tetragonal ThOSe (001) surface (#129)
functional: r2SCAN
ionisation energy: 6.33 eV

trigonal BiMn$_{2}$O$_{6}$ (#162)
functional: r2SCAN
site magnetic moment (max.): 2.38 μ_B
spontaneous magnetization: 0.61 T
abs((N_↑ − N_↓)/(N_↑ + N_↓)) at E$_{F}$: 26 %
energy of the lowest non-ferromagnetic order relative to the ferromagnetic state: 36 meV per magnetic atom

tetragonal ReMn$_{3}$Sb$_{2}$ (#115)
functional: r2SCAN
formation energy from the elements: -0.05 eV/atom

WS2: monolayer WS2 with 1 Au, 1 P and 1 W added, and 2 S removed, structure 94d4b5
functional: PBEsol
energy change from the start: -0.69 eV